DFT results

1. Ca3Hf3Al2C2 [P-4m2], W substituting for Hf (12-fold site), 8.33% W: PBE average DOS within approximately ±0.4 eV of the Fermi level 0.437 states/eV per atom
2. Al2Nb3TiC2 [P3m1], N dopant on a C site (next to 6 Nb), 1 of 8 replaced: LDA average DOS within approximately ±0.4 eV of the Fermi level 0.365 states/eV per atom
3. Hf4ZrC5 [R-3m], B substituting for C (site 1 of 3), 20% B: r2SCAN average DOS within approximately ±0.4 eV of the Fermi level 0.162 states/eV per atom
4. TiHf2CN2 [P3m1], Cl dopant on a C site, 1 of 4 replaced: optB88-vdW average DOS within approximately ±0.4 eV of the Fermi level 0.340 states/eV per atom